First-principles data

AuCu₃Sn₄ in C2/m, (0 1 0) facet, 10.7 Å slab by DFT (PBE) => surface energy 0.7 J/m2
Au, (1 1 1) facet, 9.4 Å slab by CHGNet 0.3.0 (machine-learned potential) => surface energy 0.4 J/m2 [lab value: Au (fcc, Fm-3m): mean surface energy 1.4 J/m² (solid surface tension)]
CaMgH₄ in P2₁/m, (1 0 0) facet, 11.5 Å slab by SCAN (remark: doubtful: it includes the strain energy of another functional's geometry) => surface energy 0.8 J/m2
epsilon-FeSi, (0 0 1) facet, 11.0 Å slab by PET-OMat-S (machine-learned potential) => surface energy 2.2 J/m2
Cd₂HgSeTe₂ in P3m1, (11-20) facet, 6.8 Å slab by PET-OMat-S+D3(BJ) (machine-learned potential) => surface energy 0.3 J/m2
CuRu3 in Pm-3m, (111) surface, 4.3 Å film by PET-OMat-S (machine-learned potential) => surface energy 1.8 J/m2
rhombohedral Al₄C₃ in R-3m, (10-11) facet, 5.8 Å slab by DFT (PBE) => surface energy 1.5 J/m2
InGaNSb in R3m, (11-20) surface, 3.9 Å film by DFT-LDA => surface energy 0.4 J/m2
ZrTiSi4 in Amm2, (010) surface, 7.2 Å film by PET-OMAD-S (machine-learned potential) => surface energy 2.0 J/m2
Cu₂NiSn in Cmcm, (0 0 1) facet, 4.3 Å slab by RPBE (remark: doubtful: it includes the strain energy of another functional's geometry) => surface energy 0.8 J/m2
Nb₅CN₄ in I4/m, (0 0 1) facet, 4.4 Å slab by DFT (PBE) => surface energy 1.1 J/m2
HfZrN₂ in R-3m, (10-10) facet, 5.5 Å slab by CHGNet 0.3.0 (machine-learned potential) => surface energy 1.3 J/m2
TiSnO₄ in I-4m2, (1 0 0) facet, 3.8 Å slab by rigid-ion Morse (force field) => surface energy 1.6 J/m2
InGa3AlAs5 in Cm, (010) surface, 8.3 Å film by PET-OMAD-S (machine-learned potential) => surface energy 0.6 J/m2
NaHg₂ in P6/mmm, (10-11) facet, 10.7 Å slab by DFT (PBEsol) (remark: doubtful: it includes the strain energy of another functional's geometry) => surface energy 0.4 J/m2
Hf₂CN in Pmmn, (0 1 0) facet, 4.6 Å slab by DFT (PBE) => surface energy 1.8 J/m2